Simulation summary

B3N2As (space group Imm2, no. 44) by PET-MAD-S 1.6 (machine-learned potential) -> volume 8 Å³ per atom
YMn8Zn3 (space group I4_1/amd, no. 141) by PBE -> net magnetic moment 0.4 μB per atom